Calculated properties

compound & space group & case & theory & remark & result \\
\hline
VPd11 & Cmmm & - & MACE-MPA-0 (machine-learned potential) & - & incompressibility 159 GPa \\
Cu2Rb2S4Zr & C2/m, monoclinic & - & HSE06 & - & calculated Eg^dir 0.904 eV \\
GaNbZn2 & P4/mmm, tetragonal & neutral niobium vacancy (V_Nb), relative to the pure elements, supercell of 32 atoms & PET-MAD-S 1.6 (machine-learned potential) & - & energy of formation 1.46 eV \\
CuO3Y & Pbcm, orthorhombic & (010) slab, 12.1-Å-thick slab & r2SCAN & - & γ_surf 1.21 J m⁻² \\
arsenic telluride (As2Te3) & - & chlorine at the tellurium position (Cl_Te) (3-fold site) in a sheet, 16.7% Cl substitution & HSE06 & doubtful & workfunction 5.13 eV \\
SrCu2O3 & Pmmn & - & r2SCAN & - & N(E) within ~0.4 eV of EF 0.297 states/eV per atom \\
F6GaNb & - & (001) surface slab, thickness ≈ 13 Å, indices referred to the ordered cell, Br substituted for the outermost F & WC & - & ionization energy 7.19 eV \\
InRh3Sn4Sr2 & P-4m2, tetragonal & - & r2SCAN & - & N(E) within ~0.4 eV of EF 0.573 states/eV per atom \\
Hf5Se4Te4 & C2/m, monoclinic & - & PBEsol & - & volume per atom 24.6 A^3/atom \\
AlAs5BGa3 & Cm, monoclinic & (010) slab, 7.7-Å-thick slab & mBEEF & - & ionization energy 5.47 eV \\
Cd4Hg3S5Se2 & Cm, monoclinic & phosphorus at the sulfur position (P_S) (site 4 of 5), 1 of 15 replaced & PET-OMat-S (machine-learned potential) & - & ΔE_sub 1.22 eV \\
MgNi4As2 & P42/mnm & (001) surface, 9.1 Å film & PBEsol & - & γ_surf 1.62 J m⁻² \\
CoNiPt4 & P4/mmm, tetragonal & (110) slab, 3.8-Å-thick slab & HSE06 & doubtful: the cells may be in different spin or electronic states, so their differences needn't come from the stated change & total magnetic moment per atom 0.89 μB/atom \\
AlPt6Ta & P4/mmm, tetragonal & germanium at the aluminum position (Ge_Al), 1 of 4 replaced & HSE06 & - & N(E) within ~0.4 eV of EF 0.207 states/eV per atom \\
CaGa2Rh3 & P6/mmm, hexagonal & lead at the gallium position (Pb_Ga), 1 of 12 replaced & r2SCAN+SOC & doubtful: it includes the strain energy of another functional's geometry & ΔE_sub 1.61 eV \\
Ge3Se2Sn3Te4 & P1, triclinic & neutral tellurium vacancy (V_Te) (site 3 of 4), relative to the pure elements, supercell of 24 atoms & MACE-MPA-0 (machine-learned potential) & doubtful: it includes the strain energy of another functional's geometry & energy of formation 1.80 eV \\
AlAs2Ga2P & Imm2, orthorhombic & - & PBEsol & - & incompressibility 75 GPa \\
ordered W2.5Mo0.5Al & P-4m2, tetragonal & - & OFR2 & - & N(E) within ~0.4 eV of EF 0.408 states/eV per atom \\
BaMgAu2Zn2 & P-3m1 & (10-10) surface, 7.8 Å film & PBEsol & - & γ_surf 0.85 J m⁻² \\
Mg3Ir2Ag & P4/mmm & (110) surface, 9.0 Å film & HSE06 & doubtful: it includes the strain energy of another functional's geometry & γ_surf 1.56 J m⁻² \\
Sb2SiZr6 & P-62m, hexagonal & (10-10) slab, 13.0-Å-thick slab & r2SCAN & - & N(E) within ~0.2 eV of EF 0.755 states/eV per atom \\
Ca6S5 & C2/m, monoclinic & (010) slab, 17.9-Å-thick slab & SOGGA & - & EA 2.68 eV \\
titanium monosulfide (TiS) & P-6m2, hexagonal & carbon at the sulfur position (C_S), 1 of 27 replaced & PBEsol & - & ΔE_sub 3.28 eV \\
ordered Mg0.2Zn0.8O & Immm, orthorhombic & silver at the zinc position (Ag_Zn) (site 2 of 2), 1 of 20 replaced & WC & - & total magnetization of the cell 1 Bohr magnetons; largest on-site spin moment 0.384 Bohr magnetons \\
Al2NiPt5 & I4/mmm, tetragonal & - & HSE06 & doubtful: the cell and its end members may not have kept one structure & energy relative to the composition-weighted average of Ni3Al and Pt3Al in their Pm-3m forms -78.34 meV/atom \\
Ag3CaGa2 & P6/mmm, hexagonal & - & r2SCAN & - & N(E) within ~0.4 eV of EF 0.372 states/eV per atom \\
GaInTe & - & (11-20) surface slab, ~8 Å thick & HSE06 & - & calculated band gap Eg 0.00 eV \\
Ir3Zn7 & P-1 & Hg substituting for Zn (site 4 of 4), 1 in 21 & r2SCAN & - & N(E) within ~0.4 eV of EF 0.276 states/eV per atom \\
YAgS2 & P3m1 & (11-20) surface, 8.0 Å film & HISS & - & EA 2.33 eV \\
AsNi5Ti & P4/mmm, tetragonal & neutral titanium vacancy (V_Ti), supercell of 28 atoms & HSE06 & - & N(E) within ~0.4 eV of EF 0.206 states/eV per atom \\
Cs3HO8Se2 phase III & - & phosphorus at the oxygen position (P_O) (site 2 of 3), 12.5% P substitution & PBEsol & doubtful: two programs disagree under PBEsol & largest on-site spin moment 0.140 Bohr magnetons \\
Ge3Se2TeY6 & C2/m, monoclinic & - & r2SCAN+D3(BJ)-ATM & - & N(E) within ~0.4 eV of EF 0.185 states/eV per atom \\